Computed values

Crystal  Space group  Method  Crystallographic density Dx [g/cc]  Mean nearest-neighbour (NN) spacing [Å]  Lattice parameter a [Å]  b-axis lattice constant [Å]  c-axis length [Å]  Conventional unit cell angle β [deg]
YInGa2Al2P6  Cm  PBEsol  3.569  2.396  14.90  3.975  9.559  106.7